Simulation summary

HSE06 run on baddeleyite-type HfO2, strontium-fluorine pair (Sr(Hf)–F(i)) (remark: Sr_Hf–F_i can rearrange into a lower defect; F_i can rearrange into a lower defect) finished: complex binding energy (Sr(Hf)′′ + F(i)′ ⇌ (Sr(Hf)–F(i))′′′, positive means attraction) = 0.36 eV